Calculated properties

| compound | space group | case | functional | remark | result | observed |
|---|---|---|---|---|---|---|
| La2RuAlO6 | P4/mmm | - | PBE | doubtful: it includes the strain energy of another functional's geometry | formation enthalpy -2.53 eV atom⁻¹ | - |
| tetragonal CaF₂ | P4₂/mnm | - | PBE | - | static relative permittivity 6.7 | CaF2 (fluorite, Fm-3m): static permittivity 6.7 (at 640 kHz) |
| bcc Fe | - | under uniaxial strain of +2.4% in the [001] direction | LDA | - | theoretical band-gap energy 0.00 eV | unstrained Fe (Im-3m): band gap 0 eV (a metal, no gap) |
| hexagonal LaAgAu | P6̄m2 | - | r2SCAN | doubtful: it includes the strain energy of another functional's geometry | formation enthalpy -0.63 eV atom⁻¹ | - |
| trigonal TlAlPAs | P3m1 | using the InAlPAs cell parameters | PBEsol | - | elastic modulus C44 23.27 GPa; Poisson's ratio (Hill) 0.323; polycrystalline longitudinal elastic wave velocity vl 4.345 km/s; isotropic aggregate VS 2.221 km/s; Debye temperature (elastic) 256.6 K | - |
| InAl3P2As2 | Pm | +0.8% biaxial strain in the (001) plane | PBE+D3(BJ) | - | hole effective mass (harmonic mean over directions) 0.223 m₀; strain energy 1.421 meV per atom; mean biaxial stress (tension positive) 1.244 GPa | - |
| α-Si₃N₄ | P31c | -1% biaxial strain parallel to (112̄0) | GFN1-xTB (tight binding) | - | me* 0.86 m₀ | Si3N4 (amorphous): electron mass 0.5 m_e (film, approximate value) |
| Sc2GaAlO6 | R3 | +0.75% shear strain between [0001] and [1-100] | PBEsol | doubtful | hole effective mass (harmonic mean over directions) 1.566 m₀ | - |
| fluorite-type LuH₂ | Fm3̄m | -0.75% biaxial strain parallel to (110) | r2SCAN | - | electronic DOS in a window of about ±0.2 eV centered on the Fermi energy 0.180 states/eV per atom; average Fermi velocity 7.717 10⁵ m/s; strain energy 0.810 meV per atom; mean biaxial stress (tension positive) -1.698 GPa | - |
| CuInF2Cl2 | P4mm | - | HSE06 | - | theoretical band-gap energy 0.00 eV | - |
| AuAgMg2 | P4/mmm | - | PBEsol | - | total density of states (TDOS) at EF 0.270 states/eV per atom; average Fermi velocity 12.16 10⁵ m/s | - |
| monoclinic ZrSnS₄ | P2/m | - | PBE+D3(BJ) | - | bulk modulus B0 36 GPa | - |
| trigonal HgCd₂S₂Se | P3m1 | - | LDA | - | minimum optical phonon frequency ω_min at the Γ point (imaginary modes negative) 12.51 cm^-1 | - |
| tetragonal ordered Mg₀.₅Zn₀.₅O | P4/mmm | under uniaxial strain of -1.6% in the [110] direction | rigid-ion Morse (force field) | - | V/N 9.2 Å^3/atom | - |
| AgFeMn2O6 | R3 | - | PBEsol | - | V/N 10.1 Å^3/atom | - |
| SnSSe | - | nanosheet | PBE | doubtful | ionization energy 6.61 eV | - |
| MgTaNbO6 | P42nm | +1.5% biaxial strain in the (001) plane | PBEsol | - | strain energy 4.702 meV per atom; mean biaxial stress (tension positive) 4.681 GPa | - |
| ordered TiTe₁.₅S₀.₅ | - | nanosheet | LDA | - | workfunction 5.26 eV | - |
| monoclinic SnMgO₂ | P2₁/m | -1.5% biaxial strain parallel to (001) | PW91 | - | theoretical lowest direct bandgap 2.272 eV | - |
| tetragonal FeMn₂CSn | P4/mmm | pressurized to 2 GPa | PBE | - | V/N 11.6 Å^3/atom | - |
| ThOs2B2 | Fddd | +1.5% biaxial strain in the (010) plane | PBEsol | - | electronic DOS in a window of about ±0.2 eV centered on the Fermi energy 0.305 states/eV per atom; strain energy 8.048 meV per atom; mean biaxial stress (tension positive) 5.665 GPa | - |
| tetragonal ordered InP₀.₅As₀.₅ | P4̄m2 | - | LDA | - | minimum optical phonon frequency ω_min at the Γ point (imaginary modes negative) 56.26 cm^-1 | - |
| Ni3Sn2 | Pnma | -1% biaxial strain in the (001) plane | PBEsol | - | theoretical band-gap energy 0.00 eV | - |
| rhombohedral ordered Zn₀.₅Cd₀.₅CO₃ | R3̄ | - | PBEsol | - | theoretical band-gap energy 3.24 eV | - |
| trigonal Ti₃Ta₅C₄ | P3m1 | under uniaxial strain of -0.5% in the [0001] direction | PBEsol | - | cell parameter a 3.047 Å; c lattice constant 19.50 Å; crystallographic density Dx 11.61 g/cm^3; mean nearest-neighbour distance 2.276 Å; minimum distance from Ta to its nearest neighbors 2.137 Å; first-shell Ta bond distance (max.) 3.047 Å | - |
| tetragonal ordered In₀.₂₅Ga₀.₂₅Al₀.₅N | P4̄2m | pressurized to 7.5 GPa | optB86b-vdW | without LO-TO splitting | highest Γ-point phonon frequency 696 cm^-1 | - |
| orthorhombic MnFe₂Pt₄Ni₅ | Pmmm | under uniaxial strain of -2% in the [100] direction | PBEsol | - | total magnetic moment per atom 1.19 μB/atom | - |
| CdPbO2 | P4mm | - | rev-vdW-DF2 | - | cell parameter a 4.263 Å; crystallographic density Dx 8.186 g/cm^3; mean nearest-neighbour distance 2.266 Å | - |
| L10 MnPt | - | - | PBEsol | not the ground state | elastic modulus C12 77.81 GPa; elastic modulus C13 167.9 GPa; elastic modulus C33 257.7 GPa; elastic modulus C44 114.3 GPa; maximum local spin moment 3.731 Bohr magnetons; Poisson's ratio (Hill) 0.312 | ordered moment 4.3 μB (for Mn, neutron diffraction) |
| tetragonal Ba₂CoMoO₆ | P4/mmm | - | MACE-MPA-0 (machine-learned potential) | - | minimum optical phonon frequency ω_min at the Γ point (imaginary modes negative) -166.0 cm^-1 | - |
| monoclinic LaCu₂AlO₄ | C2/m | - | PBEsol | - | formation enthalpy -2.07 eV atom⁻¹ | - |
| monoclinic TaVSe₅ | Pm | - | PBEsol | doubtful: the result may have an error that comes from the set-up or the analysis | mean distance between the Se site and its first-shell neighbors 2.583 Å | - |